First-principles data

AgIr$_2$LiO$_6$ [R3, #146] / mBEEF / volume: 10.6 A^3/atom
O$_8$PbSn$_3$ [Immm, #71] / HSE06 / calculated smallest valence-to-conduction band gap at the same k-point: 1.868 eV
Al$_3$Co$_2$ [I4/mmm, #139] / TM / net magnetic moment μ: 0.22 Bohr magnetons per atom
N [C222$_1$, #20], at 1 GPa / r²SCAN+D3(BJ) / median of the optical transition energies: 11.67 eV
C$_4$OSn$_5$ [R$\bar{3}$m, #166] / HSE12s / electronic DOS in a window of about ±0.2 eV centered on the Fermi energy: 0.165 states/eV per atom
AlB$_2$Fe$_2$ MAB phase, +2.4% biaxial strain in the (001) plane, other dimensions held / CHGNet 0.3.0 (machine-learned potential) / strain energy E$_s$: 11.59 meV per atom / half-trace of the in-plane stress tensor (compression negative): 8.214 GPa
YGa3B4O12 [R32], at 16 GPa / HSE06 / calculated smallest valence-to-conduction band gap at the same k-point: 7.359 eV
CaMgRb$_2$Sb$_2$ [P$\bar{4}$m2, #115], +1% uniaxial strain along [001] / HSE06 / average transverse strain: -0.242 %
ordered Ba$_{2.5}$Sr$_{0.5}$LaIn$_4$ [I4/mmm, #139] / r²SCAN+SOC (remark: doubtful: it includes the strain energy of another functional's geometry) / formation energy: -0.56 eV atom⁻¹
BaAl2ZrO6 [P21/c], +2.4% biaxial strain in the (001) plane / MACE-MPA-0 (machine-learned potential) / volume: 14.6 A^3/atom
CdCsLuSe$_3$ [Cmcm, #63], on the lattice of CsLuCdTe3 / r2SCAN / conduction-band effective mass: 0.25 m0
CSc$_2$ [P$\bar{3}$m1, #164], -2.25% biaxial strain in the (0001) plane, other dimensions held / OFR2 / electronic DOS in a window of about ±0.2 eV centered on the Fermi energy: 0.737 states/eV per atom / mean Fermi speed: 2.178 10⁵ m/s / strain energy E$_s$: 16.45 meV per atom / half-trace of the in-plane stress tensor (compression negative): -6.387 GPa